Calculated properties

| Compound | System | Functional | Remark | one-third of the trace of the ¹⁷O hyperfine tensor [MHz] | ¹⁷O hyperfine coupling Axx (smallest-magnitude principal value) [MHz] | ¹⁷O hyperfine principal value (intermediate in magnitude) [MHz] | Principal value of A(¹⁷O) with the largest magnitude [MHz] |
|---|---|---|---|---|---|---|---|
| non-crystalline InGaZnO₄ | O atom (neighbours Zn at 1.94 Å (which has 3 O), Ga at 1.97 Å (5 O), Zn at 2.10 Å (5 O), In at 2.20 Å (6 O); 3.04 Å from the defect) at an O vacancy with one H 3.5 Å away (charge 0; as H on metal; the missing O was bonded to 1 In, 1 Ga and 2 Zn; the metals nearest to the vacant site are Zn at 1.6 Å, Ga at 2.1 Å, Zn at 2.2 Å, Zn at 2.2 Å and Zn at 3.6 Å) | HSE06 on r²SCAN geometries | not checked against measurements; a learned potential made the glass; this form is never the stable one in HSE06 | -13.1 | -7.1 | -7.3 | -24.9 |